DFT results

| crystal | theory | transition-state Hf–C bond length for the bond being broken [Å] | absolute value of the transition-state imaginary frequency, frozen slab [1/cm] | net Bader charge of the adsorbate at the transition state [e] | zero-point energy correction to the forward activation energy [eV] |
|---|---|---|---|---|---|
| reaction HfH(cyclo[CCHCHCHCH])CpCl* → HfHCpCl* + cyclo[CCHCHCHCH]* on Hf/N-terminated HfN(100) | rev-vdW-DF2 | 4.38 | 74 | -1.68 | -0.06 |